First-principles data

Crystal	Space group	Method	Remark	Calculated absorption edge offset above Eg [eV]	Direct absorption edge (α = 10 μm⁻¹) [eV]	Direct absorption coefficient at 589 nm [per μm]	Photovoltaic efficiency limit of a 0.5 μm film from direct optical transitions [%]
Co2 Mn3 S8	C2/m	r2SCAN shifted to the HSE06 gap	-	0.20	1.48	41	27.4
Bi1 Pd2 Sb1 Sc2	Pm	r2SCAN shifted to the HSE06 gap+SOC	-	0.63	1.19	38	4.0
Br3 Sc2	C2/m	r2SCAN+rVV10 shifted to the HSE06 gap	-	0.17	1.49	23	27.0
Ce2 Cs2 S6 Sn1	C2/m	r2SCAN+rVV10 shifted to the HSE06 gap	-	0.16	1.86	0.89	23.1
Ag2HgSnF8	P2/m	r2SCAN shifted to the HSE06 gap	-	0.40	4.87	0.00	4.4
C10H10FNO3S	P-1	r2SCAN+rVV10 shifted to the HSE06 gap	-	0.01	4.14	0.00	11.0
Ag2 Mn1 Se4 Sn1	Pmn21	r2SCAN+rVV10 shifted to the HSE06 gap	-	0.08	2.00	9.7	30.7
C15H8O7S	P-1	r2SCAN+rVV10 shifted to the HSE06 gap	-	0.05	2.30	0.00	16.5
Ca2 Ge1 Se4	Ama2	r2SCAN+rVV10 shifted to the HSE06 gap	-	0.74	3.51	0.00	2.7
As1 Cs2 Te3	P21/c	r2SCAN+rVV10 shifted to the HSE06 gap	-	0.16	1.81	21	26.9
RaBe2P2	I4/mmm	r2SCAN shifted to the HSE06 gap	-	0.21	2.83	3.3	24.9
Ca5 Sn2 Te2	Cmce	r2SCAN+rVV10 shifted to the HSE06 gap	-	0.17	1.63	53	28.6
C15H12N2OS	P-1	r2SCAN+rVV10 shifted to the HSE06 gap	-	0.38	2.74	0.00	5.2
K8P2S	Immm	r2SCAN+rVV10 shifted to the HSE06 gap	-	0.21	2.38	6.8	27.3
Ba2CaGa2P4	C2/m	r2SCAN+rVV10 shifted to the HSE06 gap	-	0.13	2.36	5.5	23.0
Ag1 Au1 S1	P21/m	r2SCAN+rVV10 shifted to the HSE06 gap	-	0.02	2.18	7.7	25.3
Ca4SbI5	C2/m	r2SCAN+rVV10 shifted to the HSE06 gap	-	0.05	3.31	0.00	16.3
AcAlOsO6	P312	r2SCAN shifted to the HSE06 gap	-	0.01	1.67	2.8	30.3
BaCuAs	P-6m2	r2SCAN+rVV10 shifted to the HSE06 gap	-	0.88	2.08	11	9.3
Ca1 Cu1 Pu1 S3	Cmcm	r2SCAN shifted to the HSE06 gap	-	0.24	1.96	11	23.3
perovskite DyMnO3	-	r2SCAN+U shifted to the HSE06 gap	4f levels left out	0.77	2.95	0.018	6.6
Al1 Mg1 S4 V1	Imma	r2SCAN shifted to the HSE06 gap	-	0.33	2.38	2.9	19.8
Fe2 Rb1 S3	Cmcm	r2SCAN shifted to the HSE06 gap	-	0.07	2.59	0.00	12.2
Al2 S3	C2/m	r2SCAN shifted to the HSE06 gap	-	0.54	4.38	0.00	3.9
As1 Li1 S3 Sr1	P21/c	r2SCAN shifted to the HSE06 gap	-	0.36	3.48	0.00	4.2
Ag1 Cu1 O4 Pb1	Imma	r2SCAN shifted to the HSE06 gap	-	0.53	1.43	28	17.1
Co3 Mn3 O16 Sb2	P1	r2SCAN+U shifted to the HSE06 gap	-	0.06	3.33	0.00	9.4
Ba2ScNbS6	R-3m	r2SCAN shifted to the HSE06 gap	-	0.51	1.61	40	14.6
La1 O6 Ti2 Y1	Pmc21	r2SCAN+U shifted to the HSE06 gap	-	0.14	2.51	0.00	15.4
Rb2PmPuTe4	P2/m	r2SCAN+rVV10 shifted to the HSE06 gap	4f levels left out	0.19	2.77	1.0	18.9
LiAg5F8	C2	r2SCAN shifted to the HSE06 gap	-	0.12	1.56	44	28.3
Rb3Ag2MgF9	P-3m1	r2SCAN shifted to the HSE06 gap	-	0.01	0.71	25	9.4